Computed values

* InAlGaAs2Sb in Cm: DFT-LDA formation enthalpy -0.22 eV atom⁻¹
* K2CaMgAs2 in P-4m2: DFT (PBEsol) computed band-gap energy 1.23 eV
* Hg2Ge2Bi3As in C2: PET-OMat-S (machine-learned potential) mean atomic volume 33.4 Å3/atom
* InTlAl3Sb5 in Imm2: r2SCANh computed band-gap energy 0.99 eV
* InAlAsSb in Pmm2, at 1 GPa: M06-SX computed smallest valence-to-conduction band gap at the same k-point 0.965 eV
* Ta2CrMn3 in R-3m: SevenNet-0 (machine-learned potential) Voigt–Reuss–Hill shear modulus 31.14 GPa, Young's modulus (Voigt–Reuss–Hill average) 88.70 GPa, second-order elastic constant C11 243.3 GPa, second-order elastic constant C12 162.5 GPa, second-order elastic constant C13 174.8 GPa, second-order elastic constant C33 249.5 GPa
* SrZrAu2 in P4/mmm: r2SCAN meta-GGA mean atomic volume 23.5 Å3/atom
* In2AuAlSb2P2 in P1, same cell size and shape as In2GaAlSb2P2: r2SCAN meta-GGA ⟨d_NN⟩ 2.488 Å, mean distance d_avg of the 4 nearest atoms from the Au site 2.550 Å